DFT results

MgNbPd₆ [P4/mmm, tetragonal], neutral Pd vacancy (V_Pd) (next to 4 Mg and 8 Pd), supercell of 32 atoms by BEEF-vdW → mean density of states in a window of roughly ±0.4 eV centred on E_F 0.447 states/eV per atom
wurtzite-stannite Cu₂S₄SiZn, Ta-on-Cu substitution (Ta_Cu), with 12.5% tantalum by r2SCAN → unit-cell parameter a 7.356 Å, lattice constant b 6.492 Å, c 6.122 Å, average bond length at the dopant site (4 nearest neighbors) 2.395 Å, relative variation of the volume per atom 2.010 %
CrS₃Th [Pnma, orthorhombic], (100) facet, 7.1 Å thick layer by HSE06 (remark: not the ground state) → CBM depth below vacuum 3.22 eV
La₂S₃ [R3̄c, rhombohedral] by r2SCAN → bulk elastic modulus 59 GPa
ordered Sc₀.₅Ga₀.₅N [Cm, monoclinic], (010) facet, 5.1 Å thick layer by HSE06 → valence band maximum below the vacuum level 4.95 eV
ordered Ag₃In₀.₅Al₀.₅ [P4/mmm, tetragonal] by r2SCAN → unit-cell parameter a 4.133 Å, c 8.198 Å
Ba2PdPtS12 [P-1] by PBEsol → electron band mass 0.98 m0
stannite Cu₂HgSiTe₄ [I4̄2m, tetragonal], In-on-Cu substitution (In_Cu), 1 out of 8 by HSE06 (remark: doubtful: it includes the strain energy of another functional's geometry) → substitution energy E_sub 1.77 eV